First-principles data

r2SCAN+U+rVV10 run on KFe2VCl8 (P-1, triclinic) finished: volume = 25 Å³ per atom